Q: What does r2SCAN give for an O atom (bonded to 2 Ga and 1 Zn; 2.60 Å from the defect) at an O vacancy (charge 0; the missing O was bonded to 2 In and 1 Ga; nearest metals In at 2.0 Å, In at 2.4 Å, Ga at 2.6 Å, Zn at 3.1 Å and In at 3.8 Å) in amorphous multicomponent oxide with In, Ga and Zn cations in a mole ratio of 1:1:2 (remark: such values missed their lab check; a learned potential made the glass)?
A: The quadrupole coupling C_Q of ¹⁷O is 5.16 MHz and the field-gradient asymmetry η is 0.41.